DFT results

formula; space group; case; theory; Curie temperature from exchange parameters fitted to energies of magnetic configurations [K]
CrSrF₄; #140; -; r²SCAN+U fit to orders, Monte Carlo; 5
WVCr₂O₈; #71; transition: Curie; PBE+U fit to orders, Monte Carlo; 121
TiMnNiO₄; #74; transition: Curie; r²SCAN+U fit to orders, Monte Carlo; 72
KNiCrF6; F-43m; transition: Curie; r²SCAN+U fit to orders, Monte Carlo; 100
MnNiS₂; #166; transition: Curie; r²SCAN fit to orders, Monte Carlo; 578
TiLuO₃ perovskite; -; transition: Curie; r²SCAN fit to orders, Monte Carlo; 143
CrFeMn₂O₆; #73; transition: Curie; r²SCAN+U fit to orders, Monte Carlo; 163
RbMnF4; Pbam; transition: Curie; r²SCAN+U fit to orders, Monte Carlo; 60
TaCr₂O₆; #33; -; r²SCAN+U+rVV10 fit to orders, Monte Carlo; 307
Cr₅LiSe₈; #12; -; r²SCAN fit to orders, Monte Carlo; 251
CrVO3(OH); Pm; -; r²SCAN+U+rVV10 fit to orders, Monte Carlo; 155
CrPdKF₆; #129; -; r²SCAN+U fit to orders, Monte Carlo; 99